DFT results

TaVHgC [P-3m1] by DFT-r2SCAN -> shear modulus 76 GPa, Young's modulus 195 GPa
RbRu2O6 [P-31m] by DFT-r2SCAN -> shear modulus 22 GPa, Young's modulus 59 GPa